amorphous GaZnO_x (Ga/Zn = 1/5), O atom (bonded to 4 Zn at 1.96 to 2.03 Å) (the 3rd highest in coupling of 3 such), defect-free, melt-quenched sample 7 by HSE06 on r²SCAN geometries (remark: such values missed their lab check; a learned potential made the glass) → quadrupole coupling C_Q of ¹⁷O -2.66 MHz
In-Ga-Zn oxide (amorphous, 1:3:2 metal atomic ratio), O atom (bonded to 1 In, 1 Ga and 1 Zn; to 1 In, 2 Ga and 1 Zn without the defect; 3.93 Å from the defect) at interstitial H (charge +1; as a hydroxyl; nearest metals Ga at 2.4 Å, Zn at 2.6 Å, Ga at 2.7 Å, Ga at 2.9 Å and Zn at 3.0 Å) by r²SCAN (remark: such values missed their lab check; a learned potential made the glass) → quadrupole coupling C_Q of ¹⁷O 2.94 MHz, field-gradient asymmetry η 0.28
amorphous In-Ga-Zn oxide (In:Ga:Zn = 2:1:2), O atom (bonded to 1 Ga and 3 Zn at 1.90 to 2.05 Å), defect-free, quenched sample 5 by HSE06 on r²SCAN geometries (remark: such values missed their lab check; a learned potential made the glass) → quadrupole coupling C_Q of ¹⁷O 3.15 MHz
In2O3 in the amorphous phase, O atom (bonded to 4 In; 3.42 Å from the defect) at interstitial H (charge +1; as a hydroxyl; nearest metals In at 2.4 Å, In at 2.7 Å, In at 2.8 Å, In at 2.9 Å and In at 3.7 Å) by HSE06 on r²SCAN geometries (remark: such values missed their lab check; a learned potential made the glass; the sign means little, as η is near 1) → quadrupole coupling C_Q of ¹⁷O 3.33 MHz
In-Ga-Zn oxide (amorphous, 2:3:1 metal atomic ratio), O atom (bonded to 4 In; 3.95 Å from the defect) at interstitial H (charge -1; as a hydroxyl; nearest metals Ga at 2.3 Å, Zn at 2.5 Å, In at 2.6 Å, Ga at 3.1 Å and In at 3.1 Å) by r²SCAN (remark: such values missed their lab check; a learned potential made the glass; metals trap two of the electrons, and in HSE06 such forms are almost never as stable as charge +1; includes a lasting rearrangement of the glass; the sign means little, as η is near 1) → quadrupole coupling C_Q of ¹⁷O 3.38 MHz, field-gradient asymmetry η 0.92
amorphous GaZnO_x (Ga/Zn = 5/1), O atom (bonded to 3 Ga; 3.75 Å from the defect) at an O vacancy holding one H (charge -1; as H on metal; the missing O was bonded to 2 Ga and 1 Zn; nearest metals Ga at 1.4 Å, Ga at 1.8 Å, Zn at 2.8 Å, Ga at 3.2 Å and Ga at 3.3 Å) by LAK on r²SCAN geometries (remark: such values missed their lab check; a learned potential made the glass; metals trap two of the electrons) → quadrupole coupling C_Q of ¹⁷O 6.20 MHz
In-Ga-Zn oxide (amorphous, 1:4:1 metal atomic ratio), O atom (bonded to 1 In and 2 Ga; 2.61 Å from the defect) at an O vacancy holding one H (charge -1; as H on metal; the missing O was bonded to 1 In and 2 Ga; nearest metals In at 1.8 Å, Ga at 1.8 Å, Ga at 2.4 Å, Ga at 3.2 Å and Ga at 3.3 Å) by HSE06 on r²SCAN geometries (remark: such values missed their lab check; a learned potential made the glass; metals trap two of the electrons, and in HSE06 such forms are almost never as stable as charge +1) → quadrupole coupling C_Q of ¹⁷O 5.24 MHz
In-Ga-Zn oxide (amorphous, 4:1:1 metal atomic ratio), O atom (bonded to 2 In and 1 Ga; 2.68 Å from the defect) at an O vacancy with one H 4.2 Å away (charge -1; as H on metal; the missing O was bonded to 1 In and 2 Ga; the metals nearest to the vacant site are Zn at 1.7 Å, In at 1.8 Å, In at 2.3 Å, In at 2.4 Å and Ga at 3.5 Å) by LAK on r²SCAN geometries (remark: such values missed their lab check; a learned potential made the glass; metals trap two of the electrons, and in HSE06 such forms are almost never as stable as charge +1) → quadrupole coupling C_Q of ¹⁷O 5.03 MHz